{"formula": "ScCu2O4", "sg": "I41/a, no. 88", "xc": "r2SCAN", "energy offset ΔE to the next same-spin valence band [eV]": 0.07}
{"formula": "orthorhombic GdKF4", "case": "155Gd Mössbauer effect", "xc": "r2SCAN", "Gd Mössbauer isomer shift with respect to a source in SmPd3 [mm/s]": 0.62, "e²qQ for Gd [mm/s]": -1.87, "gadolinium electric field gradient (Vzz) [×10²¹ V/m²]": -4.26, "ηQ(Gd)": 0.79}